Formula	Symmetry	Case	Theory	Remark	Result
WNaKCl6	No. 216	-	WC	-	computed band gap 0.00 eV
ScTlF4	No. 123	+1% uniaxial strain along [001]	GGA-PBE	-	computed band gap 4.44 eV
ordered Sn0.25Ge0.75	No. 156	-	GGA-PBEsol	without LO-TO splitting	highest zone-center phonon frequency 271 cm-1
Sn3CGe2	I-4m2	-	PET-OMAD-S (machine-learned potential)	-	shear modulus (Hill average) 28.93 GPa; Young's modulus (Hill average) 76.01 GPa; elastic constant C11 113.7 GPa; elastic constant C12 36.55 GPa; elastic constant C13 53.90 GPa; elastic constant C33 95.70 GPa